Calculated properties

Compound, Space group, Case, Theory, Remark, Result
polar orthorhombic HfO2, #29, "In incorporated on the Hf sublattice, charge +1, spin 1, about C1 symmetry, nucleus: O with 3 Hf at 2.04 to 2.25 Å, 2.42 Å from the atom with the most spin", PBEsol on HSE06 geometries, "a lower, rearranged state exists; the electron may be partly the host's own", ¹⁷O isotropic hyperfine coupling constant -9.24 MHz; anisotropic part b of the ¹⁷O hyperfine interaction (A∥ = a_iso + 2b) -17.8 MHz; ¹⁷O quadrupole coupling constant -3.46 MHz; integrated spin magnetization in the atom's Voronoi volume 0.237 electrons
α-cristobalite SiO2(101) with 4.9 single silanols per nm², -, "etch step (*O)3Si(CH3) + HCl(g) → (*O)3SiCl + CH4(g) (HCl replacing CH3), 1.63 nm² cell", transition-state theory on r2SCAN+rVV10, this method missed its lab check on barriers, log₁₀ of the surface reaction rate constant k (s⁻¹) from the adsorbed state at 25 °C -22.2; log₁₀ of the surface reaction rate constant k (s⁻¹) from the adsorbed state at 250 °C -7.3; log₁₀ of the surface reaction rate constant k (s⁻¹) from the adsorbed state at 600 °C 0.6